At the rev-vdW-DF2//r2SCAN+rVV10 level, CoCp2 adsorbed on hydroxylated monoclinic HfO2(001), with 7.6 bridging OH per nm² (molecular adsorbate, areal density 0.95 nm⁻²) (remark: not checked against measurements) shows an adsorption energy, negative when adsorption is favourable of -0.57 eV. At the r2SCAN + T-matrix and Boltzmann transport level, the N$_{\mathrm{O}}$ defect in wurtzite ZnO (charge-neutral paramagnetic centers with 1 unpaired electron, N$_{def}$ = 1×10^20 cm^-3) (remark: this method missed its lab check; leaves out scattering by the defect's spin or reorientation; the change in the bonds probably reaches beyond the atoms calculated) shows an average rate of phonon scattering by defects at 1.5 THz of 2.2 ns⁻¹, an average rate of phonon scattering by defects at 2 THz of 5.9 ns⁻¹, an average rate of phonon scattering by defects at 3 THz of 16 ns⁻¹ and an average rate of phonon scattering by defects at 4 THz of 13 ns⁻¹. At the ωB97X-D3(BJ) level, the transition state of the gas-phase protolysis In(CH3)3 + CH3CH2OH → In(CH3CH2O)(CH3)2 + CH4 (singlet path) shows a H···C separation in the nascent bond of 1.44 Å and a Mayer bond index for the forming H-C bond of 0.47. According to HISS, interstitial H near the interface of Al2O3 on As-terminated GaAs(001) (8.8 Å into the GaAs from interface 1, the upper As-terminated (001) face of GaAs against Al2O3, bonded to 1 As + 1 Ga at charge +1, bonded to 1 Ga at charge -1, Fermi level at the VBM of GaAs, against H2 molecules) (remark: one site in one model; not checked against measurements) has a ΔE$_{f}$, charge state +1 of 0.62 eV, a ΔE$_{f}$, charge state 0 of 2.07 eV and a ΔE$_{f}$, charge state -1 of 2.67 eV. According to PBEsol ΔSCF on r2SCAN+rVV10 geometries, a Zn atom (bonded to 4 O of the surface) of the adsorbed product of the step O-H* + O-ZnEt* → (O)2Zn* + C2H6 (earlier: ZnEt2 binds at O-H and loses Et as C2H6) on hydroxyl-covered β-Ga$_{2}$O$_{3}$(010) slab with 5.8 terminal and 5.8 bridging OH per nm² of surface (coverage = 0.73/nm2) (remark: its lab check passed, but had no case like this; its calibration, in a metal, may not carry over; the product may have lower forms) has a binding energy E$_{b}$ of the zinc 2p3/2 level with respect to the vacuum level of the surface without adsorbates (calibrated to one measured line) of 1026.90 eV. According to G0W0@ωB97X-D3(BJ)//ωB97X-D3(BJ), gaseous GeCl2(NHMe2) (name: dichloro(dimethylamine)germanium) has an ionization energy of occupied level 7, counted from the highest, degenerate levels grouped of 12.3 eV, an ionization energy of occupied level 8, counted from the highest, degenerate levels grouped of 14.6 eV, an ionization energy of occupied level 9, counted from the highest, degenerate levels grouped of 15.3 eV, an ionization energy of occupied level 10, counted from the highest, degenerate levels grouped of 15.8 eV, an ionization energy of occupied level 11, counted from the highest, degenerate levels grouped of 16.6 eV and an ionization energy of occupied level 12, counted from the highest, degenerate levels grouped of 17.7 eV. According to r2SCAN on r2SCAN+rVV10 geometries, a surface Ta atom (bonded to H and 10 Ta, and to C and Ga of the adsorbate; 0.1 Å above the adsorbate-free surface's top heavy atom) beside reacted GaEt3 (split into C2H5Ga (on Ta), C2H5 (on Ta), C2H4 (on Ta) and H (on Ta)) on adsorbate-free Ta (110) facet (coverage = 0.81/nm2) (remark: other products may be lower) has a Ta Bader charge (ground state) of 0.38 e and an atoms-in-molecules (AIM) charge on Ta with the core vacancy present and its charge counted of -0.38 e. At the DD-PBE0 on HSE06 geometries level, the W$_{\mathrm{Hf}}$ defect in ordered Hf$_{0.5}$Zr$_{0.5}$O$_{2}$ (No. 7) (polar orthorhombic phase, Hf and Zr in alternate (001) planes, charge +1, spin 1/2, about C1 symmetry, nucleus: Hf with 7 O at 2.02 to 2.26 Å, 3.79 Å from the atom with the most spin) (remark: hardly checked against measurements for such a metal; the isotropic part lacks core polarization) shows a ¹⁷⁷Hf Fermi contact hyperfine interaction of 1.96 MHz and an axial part (A∥ − A$_{iso}$)/2 of the ¹⁷⁷Hf hyperfine tensor of 0.23 MHz. At the G0W0@ωB97X-D3(BJ)//ωB97X-D3(BJ) level, gaseous RuOBr2 (name: dibromooxoruthenium) (remark: not checked against measurements; a ground state's spin is unsure) shows an ionization energy of occupied level 1, counted from the highest, degenerate levels grouped of 9.6 eV, an ionization energy of occupied level 2, counted from the highest, degenerate levels grouped of 10.0 eV, an ionization energy of occupied level 3, counted from the highest, degenerate levels grouped of 10.9 eV, an ionization energy of occupied level 4, counted from the highest, degenerate levels grouped of 11.5 eV, an ionization energy of occupied level 5, counted from the highest, degenerate levels grouped of 11.7 eV and an ionization energy of occupied level 6, counted from the highest, degenerate levels grouped of 12.3 eV. According to r2SCAN on r2SCAN+rVV10 geometries, a Si atom (in ClH2Si; bonded to 2 H and Cl, and to N of the surface) of the adsorbed product of the step N-H* + SiH2Cl2 → N-SiH2Cl* + HCl on NH$_{2}$/H-terminated Si(100)-(2×1) (one of each per dimer, all NH$_{2}$ on the same side of the dimer row) (coverage = 0.85/nm2) (remark: the product may have lower forms) has a Si Bader charge (ground state) of 2.80 e, an atoms-in-molecules (AIM) charge on Si with the core vacancy present and its charge counted of 2.25 e and a number of electrons gained by the adsorbate on core-hole formation from Bader analysis, which overestimates the charge transfer of 0.40. At the r2SCAN+rVV10 level, the etch step Cl(g) → Cl (on the site's own Ge), with none of the surface's bonds parted, though Ge-Ge is stretched to 3.0 Å (the first reaction of Cl• near the Ge-Si dimer bond of (*Ge)2(*SiCl)GeCl) on Si0.5Ge0.5(100)-(2×1), with one Cl on each dimer atom (at a site where one Ge atom starts bonded to Cl at 2.16, Ge at 2.44, Ge at 2.45, Si at 2.47 Å, 1.22 nm² cell) (remark: one random arrangement of the alloy; without the halogen atom's spin-orbit coupling) shows a zero-point correction to the adsorption energy before reaction of 0.01 eV. According to PBEsol + harmonic transition-state theory on rescaled r2SCAN geometries and vibrations, migration of the F interstitial in hexagonal TaN (No. 189) (F onto N site with N pushed out, along the fastest direction, D nearly isotropic) (remark: not checked against measurements; a lower path may have been missed) has a common logarithm of the diffusion constant in m² s⁻¹ at 100 °C of -65.1, a common logarithm of the diffusion constant in m² s⁻¹ at 400 °C of -38.6, a common logarithm of the diffusion constant in m² s⁻¹ at 800 °C of -26.3, an apparent activation energy of the diffusion coefficient at 400 °C of 4.41 eV and a log₁₀[D₀/(m² s⁻¹)] at 400 °C of -5.6.